crystal	case	functional	remark	result
P on Si's site with added H near the interface of Si4O5N2 on Si(001)	1.0 Å into the Si from interface 1	r²SCAN	one site in one model; one charge is only metastable; the same calculation in HSE06 missed its lab check	Fermi energy relative to the Si VBM at which charge states +2 and 0 are equally stable -0.13 eV; Fermi energy relative to the Si VBM at which charge states +1 and 0 are equally stable -0.34 eV
complex of one oxygen vacancy and 2 hydrogen atoms near the interface of HfO₂ on Si(001)	d = 2.7 Å from interface 1 (upper Si(001)/a-HfO₂ interface) into amorphous HfO₂	TASK	one site in one model; the same calculation in HSE06 missed its lab check	Fermi energy relative to the Si VBM at which charge states +2 and 0 are equally stable 0.66 eV